DFT results

BAs (F-43m, No. 216) (tensile loading in the [221] direction, uniaxial stress state) was studied in PBEsol (remark: not checked against measurements), where its ε_eng at peak tensile stress equals 17.5 %. Within PBEsol, the niobium nitride NbN (Fm-3m, No. 225) (tensile loading in the [221] direction, uniaxial stress state) (remark: not checked against measurements; in r2SCAN the structure is unstable, or nearly so, even before it's strained; the functionals may not fail in the same way; earlier instabilities weren't tested) is found to have an ε_eng at peak tensile stress of 32.5 %. Rh (Fm-3m, No. 225) (tensile loading in the [211] direction, uniaxial stress state) was studied in r²SCAN (remark: not checked against measurements; run without spin, though a magnetic state lies lower at the highest stress; in r2SCAN an instability sets in before the peak), where its ε_eng at peak tensile stress equals 15 %. the cadmium telluride CdTe (F-43m, No. 216) (tensile loading in the [221] direction, uniaxial stress state) was studied in r²SCAN (remark: not checked against measurements), where its ε_eng at peak tensile stress equals 20 %. ScN (Fm-3m) (in tension along [100], other stresses relaxed) was studied in PBEsol (remark: not checked against measurements; in r2SCAN an instability sets in before the peak), where its ε_eng at peak tensile stress equals 20 %. Within RPBE, the barium zirconium oxide BaZrO3 (Pm-3m, No. 221) (cubic perovskite structure, stretched along [100] with the remaining stresses relaxed to zero) (remark: not checked against measurements; in r2SCAN an instability sets in before the peak) is found to have an ε_eng at peak tensile stress of 20 %. the iridium oxide IrO2 (P42/mnm, No. 136) (rutile type, tensile loading in the [001] direction, transverse and shear stresses relaxed) was studied in r²SCAN (remark: not checked against measurements; run without spin, though a magnetic state lies lower at the highest stress; in r2SCAN an instability sets in before the peak), where its ε_eng at peak tensile stress equals 17.5 %. Within r²SCAN, the molybdenum silicide MoSi2 (P6222, No. 180) (C40-type, [0001] tensile loading, transverse and shear stresses relaxed) (remark: not checked against measurements; treated as a metal, though r2SCAN gives it a small gap; in r2SCAN an instability sets in before the peak) is found to have an ε_eng at peak tensile stress of 27.5 %.